According to r²SCAN+rVV10, C₈H₁₀O₂ in P2₁/c, No. 14 has a mean C Bader volume of 9.1 Å3, a mean H Bader volume of 5.8 Å3 and a mean O Bader volume of 16.6 Å3.
According to r²SCAN, Na₃CrTi₂S₆ in C2/m, No. 12 has a mean Na Bader volume of 8.8 Å3, a mean Cr Bader volume of 9.7 Å3, a mean Ti Bader volume of 9.7 Å3 and a mean S Bader volume of 27.0 Å3.
At the r²SCAN level, Rb₃PrO₃ in Imma, No. 74 shows a mean Rb Bader volume of 28.1 Å3, a mean Pr Bader volume of 21.1 Å3 and a mean O Bader volume of 19.4 Å3.
At the r²SCAN level, Ti6C5 in C2/m shows a mean Ti Bader volume of 9.4 Å3 and a mean C Bader volume of 13.2 Å3.
At the r²SCAN level, Cu₂CdCl₄ in P4̄2m, No. 111 shows a mean Cu Bader volume of 14.8 Å3, a mean Cd Bader volume of 19.8 Å3 and a mean Cl Bader volume of 28.6 Å3.
According to r²SCAN, TbNiGa in Pnma has a mean Tb Bader volume of 17.0 Å3, a mean Ni Bader volume of 17.8 Å3 and a mean Ga Bader volume of 18.5 Å3.
At the r²SCAN+rVV10 level, C₁₂H₁₆K₂MgN₁₂O₁₆ in C2/m, No. 12 shows a mean K Bader volume of 19.7 Å3, a mean Mg Bader volume of 4.9 Å3, a mean C Bader volume of 3.8 Å3, a mean O Bader volume of 16.9 Å3, a mean N Bader volume of 12.6 Å3 and a mean H Bader volume of 1.9 Å3.
According to r²SCAN+U, GaVF₆ in R3̄, No. 148 has a mean Ga Bader volume of 6.4 Å3, a mean V Bader volume of 7.8 Å3 and a mean F Bader volume of 13.7 Å3.